K2NaLiS2 (space group Ibam)
functional: r2SCAN shifted to the HSE06 gap
photon energy at which the direct absorption coefficient reaches 1 μm⁻¹: 3.87 eV
theoretical absorption onset relative to the band gap: 0.06 eV
photon energy at which the direct absorption coefficient reaches 10 μm⁻¹: 4.66 eV
direct contribution to the absorption coefficient at 589 nm: 0.00 per μm
maximum theoretical PV efficiency for a 0.5-micrometer-thick absorber (direct absorption only): 0.1 %

ScNiPdGa (space group F-43m)
functional: r²SCAN
mean Bader charge on scandium atoms: 1.58 e
mean Bader charge on nickel atoms: -0.60 e
mean Bader charge on palladium atoms: -1.04 e
mean Bader charge on gallium atoms: 0.06 e

Y3Pt3In2Sn (space group Amm2)
functional: r²SCAN
real part of the dielectric function at 633 nm: 5.4
ε″(633 nm): 20

Sc4RhInGa2 (space group R-3m)
functional: r²SCAN
minimum Sc–Rh interatomic distance: 2.72 Å
minimum Sc–Ga interatomic distance: 2.82 Å
minimum Sc–In interatomic distance: 2.99 Å

La8NiIn3 (space group P6_3mc)
functional: r²SCAN
unsigned quadrupole coupling constant (QCC) of In: 61.5 MHz
position of the highest-frequency peak in the indium NQR spectrum: 10.2 MHz

NaNd2OsO6 (space group P2_1/c)
functional: r²SCAN
mean Bader charge on sodium atoms: 0.86 e
mean Bader charge on neodymium atoms: 2.22 e
mean Bader charge on osmium atoms: 2.29 e
mean Bader charge on oxygen atoms: -1.26 e

Au2BiP2 (space group Cmcm)
functional: r²SCAN
ρλ figure of merit along the worst transport axis: 19.9 ×10⁻¹⁶ Ω m²

Tl2Pd3(P2O7)2 (space group Imma)
functional: r²SCAN
occupation n_3p per P atom: 1.1
band center ε_3p − E_VBM of occupied P states: -6.51 eV
occupation n_2p per O atom: 5.0
band center ε_2p − E_VBM of occupied O states: -4.26 eV

α-Cu(IO3)2
functional: r²SCAN
EFG V_zz (Cu): -16.5 ×10²¹ V/m²
asymmetry parameter η of the Cu EFG tensor: 0.09
unsigned quadrupole coupling constant (QCC) of Cu: 87.7 MHz
position of the highest-frequency peak in the copper NQR spectrum: 43.9 MHz

SrPuN2 (space group R-3m)
functional: r²SCAN
modulus of the Pu atomic spin moment with SO coupling: 3.59 Bohr magnetons
modulus of the N atomic spin moment with SO coupling: 0.18 Bohr magnetons
total m_s (with SOC): 3.85 μB per formula unit

HfTiNbPt (space group P4mm)
functional: r²SCAN
theoretical bandgap: 0.0 eV

Ba2Au4ZnGe3 (space group P-4m2)
functional: r²SCAN
unsigned quadrupole coupling constant (QCC) of Zn: 12.9 MHz
position of the highest-frequency peak in the zinc NQR spectrum: 3.88 MHz